| compound | space group | theory | result |
|---|---|---|---|
| Zr2Pd4ZnAl | P-3m1 | r2SCAN | Zr 4d projected DOS at the Fermi level (states/eV per Zr atom) 1.11; Pd 4d projected DOS at the Fermi level (states/eV per Pd atom) 0.16; Zn 3d projected DOS at the Fermi level (states/eV per Zn atom) 0.010; Al 3p projected DOS at the Fermi level (states/eV per Al atom) 0.71 |
| LaIn6Bi | Cmmm | r2SCAN | La 5d projected DOS at the Fermi level (states/eV per La atom) 0.71; La 4f projected DOS at the Fermi level (states/eV per La atom) 0.14; In 5s projected DOS at the Fermi level (states/eV per In atom) 0.10; In 5p projected DOS at the Fermi level (states/eV per In atom) 0.34; Bi 6s projected DOS at the Fermi level (states/eV per Bi atom) 0.067; Bi 6p projected DOS at the Fermi level (states/eV per Bi atom) 0.37 |
| Sr6Ag5Au | Cmmm | r2SCAN | Sr 4d projected DOS at the Fermi level (states/eV per Sr atom) 1.08; Ag 4d projected DOS at the Fermi level (states/eV per Ag atom) 0.035; Au 5d projected DOS at the Fermi level (states/eV per Au atom) 0.054 |
| BaCuAgAs2 | I-4m2 | r2SCAN | Ba 5d projected DOS at the Fermi level (states/eV per Ba atom) 0.25; Cu 3d projected DOS at the Fermi level (states/eV per Cu atom) 0.094; Ag 4d projected DOS at the Fermi level (states/eV per Ag atom) 0.062; As 4s projected DOS at the Fermi level (states/eV per As atom) 0.051; As 4p projected DOS at the Fermi level (states/eV per As atom) 0.47 |
| Sr3Ce2UP6 | C2/m | r2SCAN+rVV10 | Sr 4d projected DOS at the Fermi level (states/eV per Sr atom) 0.024; Ce 5d projected DOS at the Fermi level (states/eV per Ce atom) 0.019; Ce 4f projected DOS at the Fermi level (states/eV per Ce atom) 5.18; U 6d projected DOS at the Fermi level (states/eV per U atom) 0.015; U 5f projected DOS at the Fermi level (states/eV per U atom) 0.055; P 3p projected DOS at the Fermi level (states/eV per P atom) 0.010 |
| BaSrPd4Ge2 | P-6m2 | r2SCAN | Ba 5d projected DOS at the Fermi level (states/eV per Ba atom) 0.46; Sr 4d projected DOS at the Fermi level (states/eV per Sr atom) 0.32; Pd 4d projected DOS at the Fermi level (states/eV per Pd atom) 0.29; Ge 4s projected DOS at the Fermi level (states/eV per Ge atom) 0.039; Ge 4p projected DOS at the Fermi level (states/eV per Ge atom) 0.70 |
| Ti3InH | Pm-3m | r2SCAN | Ti 3d projected DOS at the Fermi level (states/eV per Ti atom) 1.23; In 5s projected DOS at the Fermi level (states/eV per In atom) 0.008; In 5p projected DOS at the Fermi level (states/eV per In atom) 0.31; H 1s projected DOS at the Fermi level (states/eV per H atom) 0.005 |
| Sc3RuPt2Ga3 | P-62m | r2SCAN | Sc 3d projected DOS at the Fermi level (states/eV per Sc atom) 0.64; Ru 4d projected DOS at the Fermi level (states/eV per Ru atom) 0.58; Pt 5d projected DOS at the Fermi level (states/eV per Pt atom) 0.15; Ga 4s projected DOS at the Fermi level (states/eV per Ga atom) 0.018; Ga 4p projected DOS at the Fermi level (states/eV per Ga atom) 0.51 |